At the r2SCAN+rVV10 with HSE06 band edges level, Sn vacancy in Janus SnSeS (P3m1) shows a (+4/+2) transition level above the valence band of 0.11 eV, a (+4/+2) transition level below the conduction band of 1.51 eV, a (+2/+1) double donor level above the valence band of 0.49 eV, a (+2/+1) double donor level below the conduction band of 1.14 eV, a (+1/0) donor level above the valence band of 0.68 eV and a (+1/0) donor level below the conduction band of 0.95 eV.
According to DD-RSH-CAM, a zirconium dopant on an yttrium site in 2H-YCuO2 has a (+1/-1) transition level above the valence band of 3.75 eV and a (+1/-1) transition level below the conduction band of 1.26 eV.